Simulation summary

According to r²SCAN+D3(BJ)-ATM, a 2D sheet of monoclinic ReMo2WSe8 [Pm] (3-layer-thick film) has an energy of cleavage of 0.3 J/m2.
At the rVV10 level, a 2D sheet of monoclinic TiS2 [C2/m] (2-layer-thick film) shows an energy of cleavage of 0.5 J/m2.
According to r²SCAN+D3(BJ), a 2D sheet of rhombohedral TaSSe [R3m] (2-layer-thick film) has an energy of cleavage of 0.5 J/m2.
According to r²SCAN+D3(BJ), a 2D sheet of orthorhombic P2S3 [Pmn2_1] (3-layer-thick film) has an energy of cleavage of 0.2 J/m2.
According to PET-OMAD-S+D3(BJ) (machine-learned potential), a 2D sheet of monoclinic Sb2Se3 [P2_1/c] (2-layer-thick film) (remark: doubtful) has an energy of cleavage of 0.9 J/m2.
At the rVV10 level, a 2D sheet of monoclinic SnVHf2Se8 [P2/m] (2-layer-thick film) (remark: not the ground state) shows an energy of cleavage of 0.4 J/m2.
According to SevenNet-l3i5+D3(BJ) (machine-learned potential), a 2D sheet of orthorhombic SiTe [Cmc2_1] (layer count 1) (remark: doubtful) has an energy of cleavage of 0.3 J/m2.
At the rVV10 level, a sheet of AgBrCl [Cm] (4 layers) shows an energy of cleavage of 0.4 J/m2.
According to rVV10, a sheet of GeGaSbSe [P3m1] (2 layers) has an energy of cleavage of 0.4 J/m2.
According to BEEF-vdW, a 2D sheet of monoclinic ReMoTaSe6 [Cm] (3-layer-thick film) has an energy of cleavage of 0.2 J/m2.
According to PET-MAD-S 1.6+D3(BJ) (machine-learned potential), a sheet of MgTe [R-3m] (2 layers) has an energy of cleavage of 0.2 J/m2.
At the HSE06+D3 level, a 2D sheet of tetragonal ZrOTe [P4/nmm] (layer count 1) shows an energy of cleavage of 0.3 J/m2.
According to r²SCAN+D3(BJ), a 2D sheet of monoclinic TeS2 [C2] (4-layer-thick film) has an energy of cleavage of 0.3 J/m2.
At the rev-vdW-DF2 level, a 2D sheet of tetragonal CoMnS2 [P-4m2] (layer count 1) shows an energy of cleavage of 0.4 J/m2.
At the LDA level, a 2D sheet of monoclinic Ag2BrCl3 [Pm] (layer count 1) shows an energy of cleavage of 0.3 J/m2.
At the r²SCAN+D3(BJ) level, a sheet of ZrSnS2Te2 [Pm] (5 layers) (remark: doubtful) shows an energy of cleavage of 0.4 J/m2.
At the r²SCAN+rVV10 level, a 2D sheet of hexagonal GaInSeTe [P6_3mc] (layer count 1) shows an energy of cleavage of 0.2 J/m2.
At the rVV10 level, a 2D sheet of rhombohedral InTe [R-3m] (3-layer-thick film) shows an energy of cleavage of 0.3 J/m2.
According to PET-OMat-S+D3(BJ) (machine-learned potential), a sheet of MgWO4 [C2/c] (1 layer) has an energy of cleavage of 0.4 J/m2.
According to r²SCAN+D3(BJ), a 2D sheet of monoclinic TiHf2Se4Te2 [Cm] (layer count 1) has an energy of cleavage of 0.3 J/m2.
According to r²SCAN+rVV10, a 2D sheet of monoclinic InSnS2Br [P2_1/m] (2-layer-thick film) has an energy of cleavage of 0.3 J/m2.
According to r²SCAN+D3(BJ), a 2D sheet of monoclinic Ga3InSe4 [Cm] (layer count 1) has an energy of cleavage of 0.3 J/m2.
At the r²SCAN+D4 level, a 2D sheet of tetragonal YbOBr [P4/nmm] (layer count 1) shows an energy of cleavage of 0.2 J/m2.
At the HSE06+D3 level, a 2D sheet of monoclinic MoW2S4Te2 [Cm] (2-layer-thick film) shows an energy of cleavage of 0.5 J/m2.